Computed values

Calculations on the (100) surface plane of YNiSiN (P4/nmm, tetragonal) (9.0 Å film) with HSE06 (remark: doubtful: it includes the strain energy of another functional's geometry) yield a surface energy γ of 1.8 J/m^2.